Sn<sub>3</sub>GeO<sub>8</sub> [#12], (010) in-plane biaxial strain of +4.5%, no out-of-plane cell relaxation | PBEsol | strain energy 46.86 meV per atom | mean biaxial stress (tension positive) 13.01 GPa
ScInGaN<sub>3</sub> [#8], biaxial ε<sub>∥</sub> = +0.8%, (100) plane | PET-OMAD-S (machine-learned potential) | strain energy 1.329 meV per atom | mean biaxial stress (tension positive) 1.916 GPa